Calculated properties

1. orthorhombic PtRhIn4 (space group Pmmn, No. 59), 2 + 2 superlattice: MACE-MPA-0 (machine-learned potential) V/N 22.3 A^3/atom